## amorphous In-Zn oxide (In:Zn = 1:2), Zn atom (bonded to 4 O; to 5 O without the defect; 2.35 Å from the defect) at an O vacancy holding two H (charge +2; as one H on metal and a hydroxyl; the missing O was bonded to 2 In and 2 Zn; nearest metals Zn at 1.9 Å, In at 2.4 Å, Zn at 2.7 Å, In at 2.7 Å and Zn at 3.1 Å)
LAK on r²SCAN geometries results
remark: such values missed their lab check; a learned potential made the glass
⁶⁷Zn NMR quadrupolar coupling parameter C_Q: 21.0 MHz

## monoclinic gallium oxide, platinum on the gallium site (PtGa), charge 0, spin 1/2, on the Ga site with 6 O at a mean 2.00 Å, about C1 symmetry, nucleus: Ga with 6 O at 1.89 to 2.11 Å, 3.1 Å from the atom with the most spin
PBEsol on HSE06 geometries results
remark: the isotropic part lacks core polarization
isotropic hf interaction constant a of ⁶⁹Ga: -17.1 MHz
⁶⁹Ga anisotropic hyperfine parameter b (A∥ = a + 2b): 0.98 MHz

## ordered Hf₀.₅Zr₀.₅O₂ (space group Pc), defect pair of a missing oxygen atom and gallium on the hafnium site (VO–GaHf), O site, 2 Hf + 1 Zr neighbours at a mean 2.11 Å, net moment 0 μB at charge +1 and 1 μB at charge 0, metastable form at charge +1
r2SCAN results
remark: one charge is never the lowest (negative U); such values missed their lab check
reorganization energy in charge state +1, from the optimized geometry of charge state 0: 1.37 eV
Huang–Rhys factor for lattice relaxation after the charge-state change 0 → +1, evaluated in charge state +1: 43
effective harmonic phonon energy of the q = +1 potential energy curve in the +1/0 configuration coordinate diagram: 27 meV
reorganization energy in charge state 0, from the optimized geometry of charge state +1: 1.08 eV
Huang–Rhys factor for lattice relaxation after the charge-state change +1 → 0, evaluated in charge state 0: 36
effective harmonic phonon energy of the q = 0 potential energy curve in the +1/0 configuration coordinate diagram: 24 meV

## Al (space group Fm-3m), randomly placed S atoms on Al sites, 5.8 per 100 lattice sites, atoms at rest, averaged over directions
r²SCAN + Kubo-Greenwood on PBEsol geometries results
remark: many defects may have changed form on relaxing
residual electrical resistivity: 24.6 μΩ-cm
ratio of residual resistivity ρ_0 to defect content: 4.3 μΩ cm per % of sites